Calculated properties

| Formula | Method | Remark | log₁₀ reaction probability per collision (100 °C, high-pressure limit) | log₁₀ reaction probability per collision (200 °C, high-pressure limit) | log₁₀ reaction probability per collision (300 °C, high-pressure limit) | log₁₀ reaction probability per collision (400 °C, high-pressure limit) |
|---|---|---|---|---|---|---|
| homogeneous gas reaction in which Co(CO)<sub>3</sub> oxidatively adds H<sub>2</sub> to afford CoH<sub>2</sub>(CO)<sub>3</sub> | transition-state theory with Eckart tunneling on ωB97M-V//ωB97X-D3(BJ) | this method missed its lab check on rates; a lower saddle may exist; may be far slower at low pressure | -7.5 | -6.6 | -5.9 | -5.5 |